Simulation summary

crystal & symmetry & system & theory & remark & average ε∞ & static refractive index n(0) averaged over directions \\
\hline
trigonal RaPbSeO6 & P312 & cell parameters taken from RaPbTeO6 & DFT (LDA) & doubtful & 4.369 & 2.090 \\